| Crystal | Symmetry | Functional | Excess enthalpy over a mechanical mixture of Cmcm NbB and Cmcm TiB [meV/atom] |
|---|---|---|---|
| titanium niobium boride (Ti₃NbB₄) | #8 | RPA@r²SCAN | -5.361 |